DFT results

Sm$_2$Pt$_2$Cd (P4/mbm) / DFT (r2SCAN) / formation energy: -1.09 eV atom⁻¹